{"formula": "ZnTe", "case": "phosphorus substituting for tellurium complexed with interstitial hydrogen", "xc": "r2SCAN meta-GGA", "metastable transition level above valence band (-1/-2) [eV]": 0.92}